Computed values

1. C$_7$H$_{15}$BF$_3$N$_3$O$_3$S [P-1]: r2SCAN+rVV10 energy above hull (E$_{hull}$) 362 meV per atom, cohesive energy of the solid 4.27 eV per atom, theoretical density 1.60 g/cm^3
2. P$_3$SSc$_8$Se$_4$ [R-3m]: DFT-r2SCAN PDOS(E$_F$) of scandium 3d orbitals per eV per atom of Sc 0.67, PDOS(E$_F$) of phosphorus 3p orbitals per eV per atom of P 0.048, PDOS(E$_F$) of selenium 4p orbitals per eV per atom of Se 0.067, PDOS(E$_F$) of sulfur 3p orbitals per eV per atom of S 0.041
3. Cl$_4$H$_2$HoNd [P-6m2]: r2SCAN+rVV10 density-of-states mass of conduction electrons 6.8 m₀, effective density of states for electrons at T = 300 K 4.5e+20 per cm³, spacing of the two lowest CBs 0.00 eV, effective hole mass 4.3 m₀, m*$_{DOS}$,h 4.9 m₀, 300 K effective density of valence-band states N$_V$ 2.7e+20 per cm³
4. CH$_4$LiO$_3$P [P2$_1$/c]: r2SCAN+rVV10 bulk modulus 20 GPa
5. Ag$_2$NaPS$_4$ [I-42m]: r2SCAN shifted to the HSE06 gap ordinary refractive index at 589 nm 2.42, n (E ∥ c, λ = 589 nm) 2.41
6. AlNiPdTi [F-43m]: DFT-r2SCAN elastic modulus c$_{11}$ 204 GPa, elastic modulus c$_{12}$ 160 GPa, elastic modulus c$_{44}$ 71.1 GPa
7. AuCa$_2$N [R-3m]: DFT-r2SCAN density-of-states mass of conduction electrons 0.57 m₀, effective density of states for electrons at T = 300 K 1.1e+19 per cm³, spacing of the two lowest CBs 1.51 eV, effective hole mass 6.9 m₀, m*$_{DOS}$,h 26 m₀, 300 K effective density of valence-band states N$_V$ 3.4e+21 per cm³
8. Pt$_6$RhV [P4/mmm]: DFT-r2SCAN distance between nearest platinum atoms 2.73 Å, nearest-neighbour V–Pt distance 2.73 Å, nearest-neighbour Rh–Pt distance 2.75 Å
9. Ba4SrGa5Sn [P-6m2]: DFT-r2SCAN electron occupation of the 5p subshell per barium atom 5.9, Ba 5p-band center vs. E$_F$ (occupied states) -14.19 eV, electron occupation of the 4s subshell per gallium atom 1.2, Ga 4s-band center vs. E$_F$ (occupied states) -5.88 eV, electron occupation of the 4p subshell per gallium atom 2.6, Ga 4p-band center vs. E$_F$ (occupied states) -2.38 eV
10. AuCuHf$_4$ [P4/mmm]: DFT-r2SCAN interband ε$_2$ at 3 eV 20, interband ε$_2$ at 5 eV 8.0
11. Nb14WAu [Cmmm]: DFT-r2SCAN unscreened intraband plasma energy 5.28 eV, smallest principal Drude plasma energy ħω_p 4.70 eV, lowest-energy plasmon 11.87 eV, LSPR quality factor −ε′/ε″ (λ = 633 nm) 0.37, solar absorptance α$_s$ (opaque) 31 %, daylight transmission at 10 nm thickness 19 %
12. NaNi4P3 [P4/mmm]: DFT-r2SCAN hyperbolic window width 0.00 eV, mean imaginary dielectric constant ε₂ due to interband transitions at wavelengths of 800 to 2500 nm 28
13. MnZr5N6 [C2/m]: DFT-r2SCAN magnetic moment 0.00 Bohr magnetons per atom
14. Ca3Ni3In [Cmcm]: DFT-r2SCAN distance between nearest nickel atoms 2.34 Å, nearest-neighbour Ni–In distance 2.61 Å, nearest-neighbour Ca–Ni distance 2.87 Å
15. KScGeS4 [No. 11]: r2SCAN+SOC E$_g$ (r2SCAN+SOC) 1.95 eV
16. Hf$_4$N$_3$Sc$_2$Sn$_3$ [C2/c]: DFT-r2SCAN average partial charge on scandium by Bader partitioning 1.53 e, average partial charge on hafnium by Bader partitioning 1.54 e, average partial charge on tin by Bader partitioning -1.06 e, average partial charge on nitrogen by Bader partitioning -2.02 e
17. AgCeEuSi$_3$ [Fmmm]: DFT-r2SCAN DOS at E$_F$ 0.60 per eV per atom
18. Cl$_8$Li$_2$OsPb [P-1]: r2SCAN+rVV10 effective mass of holes in the c direction 0.99 m₀, hole effective mass m$_h$* at 11° from the b* axis 28 m₀
19. Co$_3$Sc$_2$Zn [R-3m]: DFT-r2SCAN Re ε$_r$ at 633 nm wavelength -2.6, imaginary relative permittivity (2nk) at 633 nm 20
20. O$_{12}$P$_3$SnV$_2$ [C2]: r2SCAN+U density-of-states mass of conduction electrons 7.7 m₀, effective density of states for electrons at T = 300 K 5.4e+20 per cm³, spacing of the two lowest conduction bands in the spin channel of the CBM 0.00 eV, separation between the spin-up and spin-down conduction band minima 0.90 eV, effective hole mass 45 m₀, m*$_{DOS}$,h 10 m₀
21. Cu$_2$Ge$_4$HfTa [P4mm]: DFT-r2SCAN formation energy -0.30 eV per atom
22. AgHLaSb [P4/nmm]: DFT-HSE06 computed E$_{gap}$ with SO coupling 0.00 eV
23. C$_{32}$H$_{20}$Cl$_4$Cu$_2$N$_2$O$_8$ [C2/m]: DFT-HSE06 computed E$_g$ 3.89 eV
24. PbHg3F8 [Pm-3m]: DFT-r2SCAN electron occupation of the 6s subshell per lead atom 1.9, lead 6s band centre (filled states only, valence band top at zero) -4.30 eV, electron occupation of the 6p subshell per lead atom 0.7, lead 6p band centre (filled states only, valence band top at zero) -3.58 eV, electron occupation of the 5d subshell per mercury atom 9.9, mercury 5d band centre (filled states only, valence band top at zero) -4.45 eV